Q: What does rSCAN give for CrNi₂ (Fmmm, No. 69)?
A: The density of states within about 0.4 eV of the Fermi level is 0.897 states/eV per atom, the spin polarisation near the Fermi level is -14.65 % and the largest spin moment on one atom is 2.722 μB.

Task: estimate the r²SCAN+D3(BJ) result for CH₆BF₄N₃ (R3m, No. 160) (remark: doubtful).
Answer: hole mass (harmonic mean over directions) 3.794 m_e

Task: estimate the PBEsol result for Ti₃Co₄ (I4/mmm, No. 139).
Answer: transverse speed of sound in a polycrystal 3.061 km/s and elastic Debye temperature 439.1 K

Q: What does GFN1-xTB (tight binding) give for Nb₂Se₃ (P2₁/m, No. 11) (+1.2% equibiaxial strain in (100))?
A: The density of states within about 0.2 eV of the Fermi level is 1.056 states/eV per atom and the mean in-plane stress, positive in tension is 1.411 GPa.

Q: What does r²SCAN give for Cs2CrClBr5 (I4mm) (-2.4% biaxial strain in the (001) plane)?
A: The volume is 32.5 Å³ per atom.

Task: estimate the PBEsol result for ordered WGe₀.₅Sn₁.₅ (Cm, No. 8) (+2.25% shear deformation between [010] and [001]).
Answer: density of states within about 0.2 eV of the Fermi level 0.309 states/eV per atom, energy relative to the unstrained cell 3.966 meV/atom and shear stress 3.125 GPa

Task: estimate the PBEsol result for TaMoCo₄Al₂ (P4/mmm, No. 123) (-1.5% equibiaxial strain in (001)).
Answer: computed band gap 0.00 eV

Task: estimate the MACE-MPA-0 (machine-learned potential) result for Mn2Hg2SeTe3 (Cm).
Answer: shear modulus (Hill average) 12.68 GPa, Young's modulus (Hill average) 34.49 GPa, Poisson's ratio (Hill average) 0.359, longitudinal speed of sound in a polycrystal 3.098 km/s, transverse speed of sound in a polycrystal 1.451 km/s and elastic Debye temperature 150.8 K